Computed values

With DFT (PBEsol), we obtain for NaAgS (P-6m2) a frequency of the lowest Γ-point optical mode (negative values denote imaginary frequencies) of 94.29 cm^-1.
With DFT (PBEsol), we obtain for ZrGa2 (P6/mmm) (+3% shear strain between [0001] and [11-20]) a frequency of the lowest Γ-point optical mode (negative values denote imaginary frequencies) of 19.09 cm^-1.
Calculations on MgSc₂CSn (P4/mmm, No. 123) with DFT (PBEsol) yield a frequency of the lowest Γ-point optical mode (negative values denote imaginary frequencies) of 141.8 cm^-1.
Calculations on In2Ga2PAs3 (P3m1) with PET-MAD-S 1.6 (machine-learned potential) yield a frequency of the lowest Γ-point optical mode (negative values denote imaginary frequencies) of 40.60 cm^-1.
Calculations on Bi₂Sb₂SSeTe₄ (Cm, No. 8) (-2% [001] uniaxial strain) with rVV10 yield a frequency of the lowest Γ-point optical mode (negative values denote imaginary frequencies) of 29.87 cm^-1.
Calculations on wurtzite InSb (P63mc) (-0.75% uniaxial strain along [0001]) with PET-OMat-S (machine-learned potential) yield a frequency of the lowest Γ-point optical mode (negative values denote imaginary frequencies) of 29.79 cm^-1.
With PET-OMAD-S (machine-learned potential), we obtain for CGe₂Si₅ (I4̄2m, No. 121) a frequency of the lowest Γ-point optical mode (negative values denote imaginary frequencies) of 139.6 cm^-1.
With DFT (r2SCAN), we obtain for RhCoP (F4̄3m, No. 216) a frequency of the lowest Γ-point optical mode (negative values denote imaginary frequencies) of 271.9 cm^-1.
With DFT (PBEsol), we obtain for wurtzite InN (P6₃mc, No. 186) (uniaxial ε_[112̄0] = -2.4%, ε⊥ = 0) a frequency of the lowest Γ-point optical mode (negative values denote imaginary frequencies) of 79.49 cm^-1.
With B3LYP, we obtain for CsAlSe₃ (Cc, No. 9) a frequency of the lowest Γ-point optical mode (negative values denote imaginary frequencies) of 19.21 cm^-1.
With MACE-MPA-0 (machine-learned potential), we obtain for GeP₂ (Pa3̄, No. 205) (at a pressure of 8 GPa) a frequency of the lowest Γ-point optical mode (negative values denote imaginary frequencies) of 100.4 cm^-1.
Calculations on NbNi2 (Immm) (+3.6% biaxial strain in the (001) plane) with DFT (PBEsol) yield a frequency of the lowest Γ-point optical mode (negative values denote imaginary frequencies) of 149.0 cm^-1.
With PET-OMAD-S (machine-learned potential), we obtain for MgCdZn₂S₄ (P4̄2m, No. 111) ((001) plane strained biaxially by +1%) a frequency of the lowest Γ-point optical mode (negative values denote imaginary frequencies) of 68.36 cm^-1.
Calculations on white P (P1̄, No. 2) (at a pressure of 1.5 GPa) with r2SCAN+D3(BJ) yield a frequency of the lowest Γ-point optical mode (negative values denote imaginary frequencies) of 26.98 cm^-1.
With HSE06+D3, we obtain for rhombohedral Se (R3̄, No. 148) (at a pressure of 2 GPa) a frequency of the lowest Γ-point optical mode (negative values denote imaginary frequencies) of 80.92 cm^-1.
With DFT (PBEsol), we obtain for Hg₆S₂SeTe₃ (P3m1, No. 156) a frequency of the lowest Γ-point optical mode (negative values denote imaginary frequencies) of 12.91 cm^-1.
Calculations on TaNbCSn (P3̄m1, No. 164) with DFT (PBEsol) yield a frequency of the lowest Γ-point optical mode (negative values denote imaginary frequencies) of 64.83 cm^-1, an ab-plane electron-phonon resistivity at 300 K of 11.97 μΩ-cm, an e-ph resistivity at 300 K (I ∥ c) of 27.27 μΩ-cm, a λ of 0.408 and a 300 K electron mean free path of 7.916 nm.
Calculations on ZnTlAsSe (R3m) with optB88-vdW yield a frequency of the lowest Γ-point optical mode (negative values denote imaginary frequencies) of 48.30 cm^-1.
Calculations on ordered Cd₀.₅Zn₀.₅Te (Pmc2₁, No. 26) (strained +3% in shear between [100] and [001]) with DFT (r2SCAN) yield a frequency of the lowest Γ-point optical mode (negative values denote imaginary frequencies) of 31.27 cm^-1, an average high-frequency dielectric constant of 7.535 and a mean long-wavelength refractive index of 2.745.
With PET-MAD-S 1.6 (machine-learned potential), we obtain for wurtzite InP a frequency of the lowest Γ-point optical mode (negative values denote imaginary frequencies) of 54.16 cm^-1, a mean κ_lat (T = 300 K) of 67.29 W/mK, a lattice thermal conductivity perpendicular to the c axis at 300 K of 67.43 W/mK, a lattice thermal conductivity in the c direction at 300 K of 67.01 W/mK and an average lattice thermal conductivity of the isotopically pure crystal at 300 K of 67.81 W/mK. In the lab, InP (cubic, F-43m) shows a thermal conductivity of 70 W/(m K). In the lab, InP (phase not stated) shows a thermal conductivity of 0.68 W/(cm K) (polycrystal, 298 K, n-type, n = 6.3e16 cm-3 at 77 K). In the lab, InP (zincblende, F-43m) shows a thermal conductivity of 0.7 W/(cm K) (300 K).
With hybrid DFT (HSE06), we obtain for Fe₇Co (Im3̄m, No. 229) a frequency of the lowest Γ-point optical mode (negative values denote imaginary frequencies) of 144.4 cm^-1.
With DFT (r2SCAN), we obtain for Mg4Zn2Te3S3 (P1) a frequency of the lowest Γ-point optical mode (negative values denote imaginary frequencies) of 51.89 cm^-1, an average high-frequency dielectric constant of 5.176 and a mean long-wavelength refractive index of 2.275.
With DFT (PBEsol), we obtain for CdZn₃S₂Se₂ (Amm2, No. 38) (cell parameters taken from MgZn₃S₂Se₂) a frequency of the lowest Γ-point optical mode (negative values denote imaginary frequencies) of 37.66 cm^-1.
Calculations on K₂SrIn (P4/mmm, No. 123) with DFT (PBEsol) yield a frequency of the lowest Γ-point optical mode (negative values denote imaginary frequencies) of 31.89 cm^-1.